Simulation summary

Formula; Symmetry; System; Functional; Remark; Result; experimental value
monoclinic TaTiSi4; P2_1/m, #11; -; LAK; -; electronic density of states near the Fermi level (within about 0.4 eV) 0.370 states/eV per atom; -
triclinic Bi3AsO7; P-1, #2; ε_biax = +1% in the (001) plane, all other strains zero; LDA; -; directional harmonic mean hole mass ⟨1/mh*⟩⁻¹ 1.954 mₑ; -
WSeTe; -; two-dimensional crystal, ε_biax = +3% in plane; MS2; doubtful; IP 4.88 eV; -
rhombohedral CuTi; R-3m, #166; -; r²SCAN; without LO-TO splitting; highest phonon wavenumber at q = 0 (without LO–TO splitting) 250 cm-1; -
monoclinic Ge3N2P2; Pm, #6; -; SevenNet-0 (machine-learned potential); -; ΔHf 0.10 eV per atom; -
orthorhombic AgRb2Sb; Cmcm, #63; biaxially strained by +0.8% in the (100) plane; PBEsol; -; average volume per atom 37.1 Å³/atom; -
wurtzite indium mononitride; P6_3mc, #186; biaxially strained by -2.25% in the (11-20) plane; PW91; -; "strain energy 10.47 meV per atom; average in-plane stress (σxx + σyy)/2 (tensile > 0) -4.556 GPa"; -
monoclinic SnZrSe4; P2/m, #10; biaxially strained by -3% in the (100) plane; LDA; doubtful: the k-mesh, or the interpolation on it, may be too coarse; electronic density of states near the Fermi level (within about 0.2 eV) 0.249 states/eV per atom; -
monoclinic Zr3Ge3N8; C2, #5; biaxially strained by +0.5% in the (100) plane; LDA; -; directional harmonic mean hole mass ⟨1/mh*⟩⁻¹ 1.005 mₑ; -
Pb2ZrRuO6; P4/mmm; -; PBE; -; net spin moment 0.17 μB per atom; -
tetragonal Hf3Sr2BaO9; P4/mmm, #123; -; PBEsol; -; average volume per atom 13.9 Å³/atom; -
AuCuSn2; Imm2; +2% biaxial strain in the (010) plane; r²SCAN; -; electronic density of states near the Fermi level (within about 0.4 eV) 0.342 states/eV per atom; -
orthorhombic VBiPb2O6; Amm2, #38; -; SCAN; doubtful: it includes the strain energy of another functional's geometry; ΔHf -1.73 eV per atom; -
trigonal NbTaC; P3m1, #156; -; PET-OMAD-S (machine-learned potential); without LO-TO splitting; highest phonon wavenumber at q = 0 (without LO–TO splitting) 660 cm-1; -
monoclinic Cd4S2SeTe; Cm, #8; biaxially strained by -2% in the (001) plane; PBEsol; -; CBM effective mass 0.07 mₑ; -
willemite-II Si3N4; I-43d; -; LDA; -; compression modulus 263 GPa; Si3N4 (β, P63/m): bulk modulus 220 GPa (ceramic, isotropic polycrystal)